| Compound | Space group | Case | Functional | Average volume per atom [Å³/atom] |
|---|---|---|---|---|
| Cu4SnO4 | P1, no. 1 | - | r²SCAN+rVV10 | 12.5 |
| Y2Fe3RhGe4 | P-4m2, no. 115 | - | PBEsol | 15.9 |
| La2In3N5 | Cmc21, no. 36 | - | r²SCAN | 17.0 |
| Pb2SbBr | R-3m | - | r²SCAN+rVV10 | 33.0 |
| SnSiSe3 | Ibam | - | rev-vdW-DF2 | 29.6 |
| La2PtGe2 | I41md, no. 109 | treated as non-magnetic | r²SCAN | 24.7 |
| RbSiB3 | R-3m, no. 166 | - | r²SCAN | 13.8 |
| YMgPTe | Pnma, no. 62 | - | r²SCAN+rVV10 | 24.6 |